Simulation summary

HISS run on ordered KYSe0.5S1.5 (Cm) finished: calculated bandgap energy = 3.63 eV
HLE17 run on NbRh (P2/m) finished: calculated bandgap energy = 0.00 eV; vs experiment: NbRh (L1_0, P4/mmm): band gap 0 eV (a metal, no gap)
MS2 run on MnRuSn4 intermetallic (I422) finished: calculated bandgap energy = 0.00 eV
BEEF-vdW run on HfZr3C (Pm-3m), on the lattice of HfZr3O finished: calculated bandgap energy = 0.00 eV